Computed values

Al-for-Ni substitution at the Si-terminated NiSi₂(111) ∥ N-terminated TiN(111) CSL interface, Ni replaced by a solute atom 2.2 Å from the interface, coverage one solute per 0.88 nm², 7 and 12 surface cells matched, relative rotation 10.9°, TiN strained -2.8% and -2.8% | r2SCAN meta-GGA (remark: not checked against measurements; an idealized interface, with no sites tried inside the TiN) | E_seg vs. substitutional solute in bulk NiSi₂ (E_seg < 0: segregation favored) -1.35 eV
W2C in P-31m, Cr migration by the vacancy mechanism, on W's site, paired with a vacancy of W | optB86b-vdW on r²SCAN geometries | transition-state chromium magnetic moment 0 μB
amorphous In-Ga-Zn oxide (In:Ga:Zn = 2:1:3), In atom (with a share of the trapped electrons; neighbours O at 2.15, 2.24, 2.32 and 2.34 Å; nearest metal In at 3.35 Å; 1.91 Å from the defect) at an O vacancy (charge 0; the missing O was bonded to 3 In and 1 Zn; nearest metals In at 1.9 Å, Zn at 2.3 Å, In at 2.4 Å, In at 2.5 Å and Zn at 2.8 Å) | r2SCAN meta-GGA (remark: a learned potential made the glass; it may ionize in a larger cell) | Δn_s in the atomic sphere relative to the same atom without the defect 0.15
Ge(111) with one H bonded to every outermost Ge atom, etch step (*Ge)SiCl3 + Cl(g) → *Ge• + SiCl4(g) (Cl• breaking the last Si-Ge back bond, from the Si side), cell area 1.25 nm² | HSE06-D3(BJ)//r²SCAN+rVV10 (remark: not checked against measurements; its electronic state is in doubt; the gas has taken charge in one state, which semilocal DFT tends to put too low; without the halogen atom's spin-orbit coupling) | E_ads before reaction (negative = bound) -0.24 eV
aluminum antimonide (AlSb) in F-43m, no. 216, cleavage along the (100) plane, cleaved between atomic layers 1.54 Å apart, one surface Al-terminated and the other Sb-terminated | r²SCAN+rVV10 on r²SCAN geometries (remark: not checked against measurements) | maximum traction under rigid separation (estimated at the r2SCAN peak-traction opening) 21.0 GPa
alpha-quartz silica in P3₂21, no. 154, carbon dopant on a silicon site neighboring a potassium interstitial, charge 0, spin 1/2, about C1 symmetry, nucleus: O with 1 C at 1.31 Å and 1 Si at 1.62 Å, 1.31 Å from the atom with the most spin | PBEsol on HSE06 geometries | Fermi contact hyperfine coupling a_iso of ¹⁷O -72.7 MHz | electron–nuclear dipolar coupling constant T for ¹⁷O (A∥ = A_iso + 2T) -15.7 MHz | C_Q(¹⁷O) -9.47 MHz | Voronoi spin population of the atom 0.099 electrons
RhF* → Rh* + F* on Zn-precovered Rh(111) (11.9 Zn/nm²), A = 1.01 nm² | RPBE//rev-vdW-DF2 | activation energy (E_a) relative to the adsorbed reactant state 0.17 eV | change in transition-state energy from the clean surface, with both energies relative to the gas -1.91 eV
solid La(bipy)(hfac)3, ordered P-1 representation of a disordered molecular crystal, 4-formula-unit primitive cell, hypothetically packed as in the analogous Tb compound | rev-vdW-DF2 (remark: this method missed its lab check on differences between like compounds; this functional's sublimation energies depend on the pseudopotentials) | energy of sublimation in the static-lattice approximation 173.0 kJ mol⁻¹ | enthalpy of sublimation at 298 K, estimated as the static sublimation energy minus 2RT 168.0 kJ mol⁻¹ | negative of the intermolecular lattice energy 189.2 kJ mol⁻¹ | energy change upon gas-phase geometry optimization of a molecule extracted from the crystal -16.3 kJ mol⁻¹
H-occupied O vacancy in amorphous In-Sn oxide with In:Sn = 9:1, site-averaged value | HSE06 (relaxed in HSE06) (remark: a learned potential made the glass; not checked against measurements; in r2SCAN it would probably ionise first at most sites) | E_a,min of the single hop from H on metal to hydroxyl, q = +1 1.34 eV | easiest single-hop barrier for hydrogen migration among the metal cations, charge state +1 1.40 eV
a-InGaZnO (In:Ga:Zn = 1:2:1), O atom (neighbours Ga at 1.93 Å (which has 4 O), Ga at 1.93 Å (4 O), Zn at 1.99 Å (4 O), Zn at 2.20 Å (4 O); 2.36 Å from the defect) at an O vacancy (charge +2; the missing O was bonded to 1 In, 2 Ga and 1 Zn; nearest metals In at 2.2 Å, Ga at 2.3 Å, Ga at 2.3 Å, Zn at 2.4 Å and Ga at 3.2 Å), 1 eV smearing, energy calibration from the experimental ZnO peak position | LAK with a full core hole on r²SCAN geometries (remark: not checked against measurements; a learned potential made the glass; includes a lasting rearrangement of the glass) | O K-edge absorption intensity at the top of peak 1 of 2 (as a cross section) 1.66 Mb | O K-edge absorption cross section at the 2nd of 2 peaks 0.37 Mb
aqueous-phase reaction Al(OH)₂(H₂O)-NHAl(OH)₂(H₂O) + H2C2O4 breaking the Al-N bond (cluster model of AlN), plus 3 explicit H2O, etchant conc. 1 M, route beginning with attachment of the incoming group to the metal | ωB97M-V/SMD//B3LYP-D4 (remark: this method missed its lab check; the change with temperature is unreliable; the metal has fewer neighbors than in many solids, so may react far more easily than its film; the metal may hold too few waters; ωB97M-V's barriers on metals are below measured ones; forms with a further bridge, which can be much lower, were left out) | largest free energy barrier at 80 °C measured from the reactants or any preceding minimum 72.2 kJ mol⁻¹ | common logarithm of the transition-state theory (TST) rate per bond per second in 1 molar etchant at 80 °C 2.2
a-InGaZnO (In:Ga:Zn = 1:1:4), Zn atom (bonded to 4 O; 3.35 Å from the defect) at interstitial H (charge -1; as a hydroxyl; nearest metals Zn at 2.3 Å, Zn at 2.7 Å, Zn at 2.7 Å, Ga at 2.8 Å and In at 2.8 Å) | r2SCAN meta-GGA (remark: such values missed their lab check; a learned potential made the glass; metals trap two of the electrons, and in HSE06 such forms are almost never as stable as charge +1; includes a lasting rearrangement of the glass) | electric quadrupole interaction constant C_Q(⁶⁷Zn) 25.7 MHz | η_Q 0.68